First-principles data

We ran DFT (PBE) on silicon replacing aluminum (site 2 of 3) in ordered BeAl1.5Ga0.5O4 (Pm) (1 out of 9) and found that its lattice constant a is 7.632 angstrom, its b is 2.955 angstrom, its cell length c is 7.704 angstrom, its average of the 4 shortest interatomic distances from the doping site is 1.651 angstrom and its relative change in volume per atom is -0.087 %.

We ran DFT-LDA on the IrPtAu2(11-20) surface (P-6m2) (film thickness 4.1 Å) (remark: doubtful) and found that its DOS near EF (about ±0.2 eV) is 1.312 states/eV per atom.

We ran PET-OMat-S (machine-learned potential) on vanadium replacing silicon (site 1 of 2) in GeSi2N4 (P21/m) (1 out of 8) and found that its substitutional energy is 1.75 eV.

We ran r2SCAN meta-GGA on a neutral C interstitial in 6R-CaSi2 (R-3m) (24-atom cell, Ca-rich) and found that its E_form is 2.30 eV.